a (0001)-oriented covellite CuS surface (13.7 Å film) was studied in r²SCAN, where its N(E) within ~0.2 eV of EF equals 0.230 states/eV per atom. A vanadium-on-Ti substitution in TiSnS3Se (No. 156) (1 in 4) was studied in PBE (remark: doubtful: the moment doesn't fit the electron count, so bands are partly filled on this k-mesh), where its cell spin magnetic moment equals 1.25 Bohr magnetons and its largest local spin magnetic moment μ_spin equals 1.478 Bohr magnetons. Within r²SCAN, a (001)-oriented layered perovskite Sr2VO4 surface (6.3 Å film) is found to have a N(E) within ~0.2 eV of EF of 0.380 states/eV per atom, a degree of spin polarisation around EF of 92.71 % and a largest local spin magnetic moment μ_spin of 0.758 Bohr magnetons. Within r²SCAN, a neutral Zr vacancy in Hf2ZrCN2 (I4/mmm) (30-atom cell) is found to have a N(E) within ~0.4 eV of EF of 0.220 states/eV per atom.